First-principles data

Calculations on AgAlTe4Zn2 [I-42m] (light: 638, lifetime: 1, gap: HSE06, bands: semilocal) with a photovoltaic cell's simulation (drift-diffusion, with HSE06's gap and AMSET on r²SCAN's bands) yield a cell efficiency under the laser at 638 nm of 48.9 %, an open-circuit voltage under the laser at 638 nm of 1.41 V, a short-circuit current per watt under the laser at 638 nm of 456 mA/W and a fill factor under the laser at 638 nm of 76 %.
Calculations on AlCu4In3Se8 [P1] with a photovoltaic cell's simulation (drift-diffusion, with HSE06's gap and AMSET on r²SCAN's bands) yield a cell efficiency under the laser at 638 nm of 27.4 %, a fill factor under the laser at 638 nm of 79 %, a short-circuit current per watt under the laser at 638 nm of 488 mA/W and an open-circuit voltage under the laser at 638 nm of 0.71 V.
With a photovoltaic cell's simulation (drift-diffusion, with HSE06's gap and AMSET on r²SCAN's bands), we obtain for CuInMg2Se4 [I-42m] (light: 638, lifetime: 1, gap: HSE06, bands: semilocal) a cell efficiency under the laser at 638 nm of 51.7 %, an open-circuit voltage under the laser at 638 nm of 1.35 V, a short-circuit current per watt under the laser at 638 nm of 501 mA/W and a fill factor under the laser at 638 nm of 76 %.
Calculations on Ca2PbTe3 [Immm] (light: 638, lifetime: 1, gap: HSE06, bands: semilocal) with a photovoltaic cell's simulation (drift-diffusion, with HSE06's gap and AMSET on r²SCAN's bands) yield a cell efficiency under the laser at 638 nm of 55.8 %, an open-circuit voltage under the laser at 638 nm of 1.27 V, a short-circuit current per watt under the laser at 638 nm of 513 mA/W and a fill factor under the laser at 638 nm of 86 %.
With a photovoltaic cell's simulation (drift-diffusion, with HSE06's gap and AMSET on r²SCAN's bands), we obtain for Sr4PbTe5 [I4/m] (light: 638, lifetime: 1, gap: HSE06, bands: semilocal) a cell efficiency under the laser at 638 nm of 0.00 %.
Calculations on As4Ga4SZn [R3m] with a photovoltaic cell's simulation (drift-diffusion, with HSE06's gap and AMSET on r²SCAN's bands) yield a cell efficiency under the laser at 638 nm of 35.8 %, a fill factor under the laser at 638 nm of 82 %, a short-circuit current per watt under the laser at 638 nm of 485 mA/W and an open-circuit voltage under the laser at 638 nm of 0.90 V.
Calculations on LiHg2InS4 [I-4] (light: 638, lifetime: 1, gap: HSE06, bands: semilocal) with a photovoltaic cell's simulation (drift-diffusion, with HSE06's gap and AMSET on r²SCAN's bands) yield a cell efficiency under the laser at 638 nm of 49.7 %, an open-circuit voltage under the laser at 638 nm of 1.40 V, a short-circuit current per watt under the laser at 638 nm of 489 mA/W and a fill factor under the laser at 638 nm of 73 %.
Calculations on chalcopyrite As2CdSi [I-42d] (light: 638, lifetime: 1, gap: HSE06, bands: semilocal) with a photovoltaic cell's simulation (drift-diffusion, with HSE06's gap and AMSET on r²SCAN's bands) yield a cell efficiency under the laser at 638 nm of 42.9 %, an open-circuit voltage under the laser at 638 nm of 1.02 V, a short-circuit current per watt under the laser at 638 nm of 509 mA/W and a fill factor under the laser at 638 nm of 83 %.